DFT results

1. freestanding HfO2 membrane with (111) faces and 4 cation layers, derived from the polar oIII polymorph (Pca2_1), polar axis along c, 1×2 supercell, 1 O²⁻ transferred from the negative to the positive surface per 90 Å²: r2SCAN+rVV10 (remark: not checked against measurements) polar displacement at the film center normalized to the bulk value (along the bulk polar direction) 99 %, magnitude of the in-plane cation–anion polar displacement at the film center 0.223 Å, polar displacement of cations relative to anions at the film center, toward the positive surface 0.178 Å
2. freestanding ZrO2 membrane with (110) faces and 7 cation layers, derived from the polar oIII polymorph (Pca2_1), bulk P ∥ c, clean slab: r2SCAN+rVV10 (remark: not checked against measurements) polar displacement at the film center normalized to the bulk value (along the bulk polar direction) 100 %, magnitude of the in-plane cation–anion polar displacement at the film center 0.289 Å, unsigned cation–anion polar displacement along the film normal at mid-thickness 0.003 Å
3. a free-standing (111) film of 6 cation layers cut from polar orthorhombic (Pca21) Hf0.5Zr0.5O2, polar axis c, Hf and Zr in alternate planes, with 1 × (OH⁻ added on the positive face and H⁺ added on the negative face) per 45 Å² cell: r2SCAN+rVV10 (remark: not checked against measurements) polar displacement at the film center normalized to the bulk value (along the bulk polar direction) 104 %, magnitude of the in-plane cation–anion polar displacement at the film center 0.242 Å, polar displacement of cations relative to anions at the film center, toward the positive surface 0.177 Å